Computed values

At the PBE level, Pb3Hf3N8 (Imm2) (remark: without LO-TO splitting) shows an ω<sub>max</sub>(Γ) of 710 cm⁻¹.
According to PBEsol, Pb<sub>3</sub>S<sub>2</sub>Se (Immm, No. 71) (-0.75% uniaxial strain along [100]) has a longest Pb–X distance (X = first-shell neighbor) of 3.036 Å and a ⟨ε<sub>⊥</sub>⟩ of 0.243 %.
At the rev-vdW-DF2 level, GeSi6C7 (R3m) (at 1.5 GPa) shows a length of lattice vector a of 2.832 Å, a lattice parameter c of 66.49 Å, a density of 3.507 g/cm^3, an avg. NN distance r<sub>NN</sub> of 1.784 Å, a shortest Si–neighbor distance in the first coordination shell of 1.789 Å and a longest Si–X distance (X = first-shell neighbor) of 2.380 Å.
At the PBE level, intermetallic Au<sub>2</sub>CoIn (P3m1, No. 156) (on the lattice of Au2AgIn) shows an electronic DOS in a window of about ±0.2 eV centered on the Fermi energy of 0.928 states/eV per atom, an average Fermi velocity of 2.723 10⁵ m/s, a spin polarization P close to the Fermi level of -70.44 % and a highest spin magnetic moment among all atomic sites of 1.770 Bohr magnetons.
According to PET-OMAD-S (machine-learned potential), GeSi<sub>7</sub> (Amm2, No. 38) (at 1.5 GPa) has a lowest Γ-point phonon frequency excluding acoustic modes (imaginary reported as negative) of 77.34 cm⁻¹.
At the PBEsol level, titanium molybdenum ruthenium silicide (Ti<sub>2</sub>MoRu<sub>3</sub>Si<sub>3</sub>) (Amm2, No. 38) shows a volume per atom of 13.9 Å^3/atom.
At the LDA level, lithium carbide (LiC) (Immm, No. 71) (-2.25% biaxial strain in the (100) plane, other dimensions held) shows an energy relative to the unstrained structure of 5.855 meV atom⁻¹ and an average in-plane stress (σ<sub>xx</sub> + σ<sub>yy</sub>)/2 (tensile > 0) of -3.885 GPa.
According to MACE-MPA-0 (machine-learned potential), WGeSi (Cm) has a volume per atom of 14.4 Å^3/atom.